DFT results

Q: What does r2SCAN with HSE06 band edges give for S vacancy in Ga3Al2P3S3 in Pmm2 (site 1b at 0 0.5 0.22) (remark: further charges may be stable)?
A: The E$_{ZPL}$ (electron capture, initial charge +2) is 2.02 eV, the lattice reorganization energy λ (e⁻ capture, initial q = +2) is 0.92 eV, the average phonon energy for electron capture in charge state +2 is 20 meV, the lower-bound Huang-Rhys factor for capture of an electron by the defect with charge +2 is 46.0, the configuration-coordinate crossing-point barrier for electron capture by the +2 charge state is 0.33 eV and the peak emission energy E$_{em}$ for electron capture at charge +2 (if radiative) is 1.10 eV.

Task: estimate the r2SCAN with HSE06 band edges result for a magnesium-on-samarium substitution in beta-RbSmMo2O8.
Answer: number of unpaired non-4f electrons (q = +1) 0.00, number of unpaired non-4f electrons (q = 0) 1 and number of unpaired non-4f electrons (q = -1) 0.00